Calculated properties

Formula; Case; Functional; Remark; log10 of the reactive sticking coefficient at 300 °C, neglecting site blocking by the layer
the reaction Rh(CH2CHCHCH2)(Cp)* → Rh(CH2CHCCH2)(Cp)* + H* on Rh(111) precovered with 5.7 NH per nm²; 1.57 nm² cell; harmonic transition-state theory on optB88-vdW//rev-vdW-DF2; "the same calculation in rev-vdW-DF2 missed its lab check on clean surfaces' barriers; may be too fast, as any rise to the separated fragments isn't counted"; -7.3